First-principles data

With PET-OMAD-S (machine-learned potential), we obtain for the strontium iridium germanide SrIrGe₂ [R3̄m, no. 166] (+1.5% biaxial strain in the (0001) plane) a strain energy of 6.495 meV per atom and a direction-averaged in-plane stress σ_ip (positive for tension) of 3.352 GPa.

With MACE-MPA-0 (machine-learned potential), we obtain for MgCN₂ [P6₃/mmc, no. 194] (+4.5% shear strain between [1-100] and [0001]) a strain energy of 0.842 meV per atom and a shear stress of 0.582 GPa.

With GGA-PBEsol, we obtain for Sn₂Pb₃Se₄Te [R3m, no. 160] (+4.5% shear strain between [0001] and [1-100]) a strain energy of 8.979 meV per atom and a shear stress of 2.257 GPa.

With GGA-PBEsol, we obtain for ordered SrZr₀.₅Ti₀.₅O₃ [C2/m, no. 12] (+1.6% biaxial strain in the (001) plane, other dimensions held) a strain energy of 7.577 meV per atom and a direction-averaged in-plane stress σ_ip (positive for tension) of 5.771 GPa.

Calculations on SnHf₂S₂Se₄ [P3m1, no. 156] (+1.5% biaxial strain in the (0001) plane) with optB86b-vdW yield a strain energy of 4.573 meV per atom and a direction-averaged in-plane stress σ_ip (positive for tension) of 2.015 GPa.

With GGA-PBEsol, we obtain for ordered LiAl₀.₅Ga₀.₅I₄ [C2, no. 5] (+1.5% uniaxial strain along [001]) a strain energy of 0.134 meV per atom and a uniaxial normal stress (compression negative) of 0.073 GPa.

With optB88-vdW, we obtain for ordered Mg₀.₂₅Hg₀.₅Zn₀.₂₅Te [P3m1, no. 156] (+1.12% shear strain between [11-20] and [0001]) a strain energy of 0.111 meV per atom and a shear stress of 0.104 GPa.

With PET-OMAD-S (machine-learned potential), we obtain for Mo₂SrSi₂C [P4/mmm, no. 123] (+3.6% shear strain between [100] and [001]) a strain energy of 5.581 meV per atom and a shear stress of 3.027 GPa.